DFT results

Be<sub>2</sub>CdHgS<sub>4</sub> (space group I-4)
functional: HSE06
remark: without LO-TO splitting
highest zone-center phonon frequency: 534 cm-1